First-principles data

LAK on r2SCAN geometries predicts that an O atom (of a hydroxyl; neighbours Zn at 2.02 Å (which has 4 O), In at 2.31 Å (6 O), In at 2.33 Å (6 O); H at 0.968 Å; 0.97 Å from the defect) at an O vacancy holding two H (charge +2; as one H on metal and a hydroxyl; the missing O was bonded to 2 Ga and 1 Zn; nearest metals Ga at 1.8 Å, Zn at 1.9 Å, Ga at 2.8 Å, Ga at 3.2 Å and In at 3.5 Å) in amorphous In-Ga-Zn oxide (In:Ga:Zn = 10:1:1) (remark: such values missed their lab check; a learned potential made the glass) has a ¹⁷O C_Q of -6.96 MHz and an electric-field-gradient (EFG) asymmetry η of 0.12.

HSE06 on r2SCAN geometries gives an O atom (bonded to 1 In, 1 Ga and 1 Zn; 3.11 Å from the defect) at an O vacancy (charge 0; the missing O was bonded to 1 In, 1 Ga and 2 Zn; nearest metals In at 1.5 Å, Zn at 1.8 Å, Ga at 2.0 Å, Zn at 2.5 Å and Ga at 3.6 Å) in amorphous multicomponent oxide with In, Ga and Zn cations in a mole ratio of 1:3:2 (remark: such values missed their lab check; a learned potential made the glass; the sign means little, as η is near 1) a ¹⁷O C_Q of -4.54 MHz.

r2SCAN with semicore states gives an O atom (bonded to 3 Ga at 1.82 to 1.89 Å) (the higher in coupling of 2 such) in a-InGaO (In:Ga = 1:5) (non-defective cell, melt-quench realization 8) (remark: such values missed their lab check; a learned potential made the glass) a ¹⁷O C_Q of 6.09 MHz.

HSE06 on r2SCAN geometries predicts that an O atom (bonded to 3 Ga; 3.84 Å from the defect) at an O vacancy holding two H (charge 0; as two H on metals; the missing O was bonded to 3 Ga; nearest metals Ga at 1.9 Å, Ga at 2.2 Å, Ga at 2.6 Å, Ga at 2.7 Å and Ga at 2.9 Å) in amorphous Ga2O3 (remark: such values missed their lab check; a learned potential made the glass) has a ¹⁷O C_Q of 5.55 MHz.

r2SCAN meta-GGA predicts that an O atom (bonded to 2 In, 1 Ga and 1 Zn; 3.22 Å from the defect) at an O vacancy holding two H (charge +2; as one H on metal and a hydroxyl; the missing O was bonded to 4 In; nearest metals In at 2.1 Å, In at 2.3 Å, In at 2.3 Å, In at 2.6 Å and Ga at 3.5 Å) in amorphous multicomponent oxide with In, Ga and Zn cations in a mole ratio of 3:1:2 (remark: such values missed their lab check; a learned potential made the glass) has a ¹⁷O C_Q of -2.81 MHz and an electric-field-gradient (EFG) asymmetry η of 0.88.

HSE06 on r2SCAN geometries predicts that an O atom (bonded to 2 In and 1 Ga; 2.77 Å from the defect) at an O vacancy (charge 0; the missing O was bonded to 2 In and 1 Ga; nearest metals Ga at 1.6 Å, In at 1.7 Å, In at 2.7 Å, In at 2.9 Å and Ga at 3.4 Å) in a-InGaO (In:Ga = 1:2) (remark: such values missed their lab check; a learned potential made the glass; the sign means little, as η is near 1) has a ¹⁷O C_Q of 5.61 MHz.

r2SCAN meta-GGA predicts that an O atom (of a hydroxyl; neighbours In at 2.23 Å (which has 7 O), In at 2.24 Å (6 O), In at 2.52 Å (5 O); H at 0.967 Å; 0.97 Å from the defect) at interstitial H (charge -1; as a hydroxyl; nearest metals In at 2.5 Å, In at 2.7 Å, In at 2.9 Å, In at 2.9 Å and In at 3.1 Å) in amorphous In2O3 (remark: such values missed their lab check; a learned potential made the glass; the structure isn't a minimum in HSE06; it may ionize in a larger cell; metals trap two of the electrons, and in HSE06 such forms are almost never as stable as charge +1) has a ¹⁷O C_Q of -6.87 MHz and an electric-field-gradient (EFG) asymmetry η of 0.45.

LAK on r2SCAN geometries predicts that an O atom (bonded to 1 In and 2 Zn at 1.87 to 2.09 Å) in amorphous multicomponent oxide with In, Ga and Zn cations in a mole ratio of 1:1:2 (non-defective cell, melt-quench realization 8) (remark: such values missed their lab check; a learned potential made the glass) has a ¹⁷O C_Q of 4.60 MHz.